First-principles data

Crystal	Space group	Functional	Magnetization M [μB/atom]
KAmNb$_6$Cl$_{18}$	R3	r2SCAN+rVV10	0.26
Tl$_2$NiCl$_3$F	Immm	r2SCAN+U	0.00
Cs$_2$MnAuBr$_6$	I4/mmm	r2SCAN+U+rVV10	0.40
Hf$_2$Fe$_3$Ir	R-3m	r²SCAN	1.14
WICl$_3$	C2/m	r2SCAN+U+rVV10	0.00
Tl4CePu3O12	C2/m	r2SCAN+U	0.00
Mn$_3$Co$_4$Ga	I4/mmm	r²SCAN	1.52
TlCdVF$_6$	Imma	r2SCAN+U	0.00
BaCaEuSb2	Cmc21	r2SCAN+rVV10	1.40
V3MoRh4	Pmma	r²SCAN	0.00
KSr$_2$NpCl$_8$	P2/m	r2SCAN+U	0.33
Y6Co2Bi	Immm	r²SCAN	0.00
ReBr4	C2/m	r2SCAN+rVV10	0.00
MoFe$_5$	F-43m	r²SCAN	1.91
AgNpZrS$_4$	Imma	r²SCAN	0.00
Hf$_3$Mn$_2$Al	P4/mmm	r²SCAN	0.00
orthorhombic PtAg₃Cl₈	C222, no. 21	r2SCAN+rVV10	0.02
CsVBr$_3$	P6$_3$/mmc	r2SCAN+U+rVV10	0.00
Ti$_6$VO$_{12}$	P-1	r2SCAN+U	0.26
Y$_2$CoGa	P4/mmm	r²SCAN	0.00
C4H14N2O10Te2V2	P-1	r2SCAN+U+rVV10	0.00
URuAsO	P4/nmm	r²SCAN	0.00
Y$_2$Mg$_2$Ni$_{15}$	R-3m	r²SCAN	0.29
ScNi$_8$	I4/mmm	r²SCAN	0.45
monoclinic TaCrTe₄	C2/m, no. 12	r2SCAN+rVV10	0.00
Zr$_5$TiGa$_3$	P6$_3$/mcm	r²SCAN	0.00
ThCo$_9$Si$_2$	I4$_1$/amd	r²SCAN	1.05
FePt$_2$Cu	P4/mmm	r²SCAN	0.95
TlUSe$_2$F	P2$_1$/m	r2SCAN+rVV10	0.40
NiPd	Pmma	r²SCAN	0.62
CoTi$_3$Sn$_2$(PO$_4$)$_6$	P1	r2SCAN+U	0.08
Zr$_3$Ni$_8$Al	R3m	r²SCAN	0.04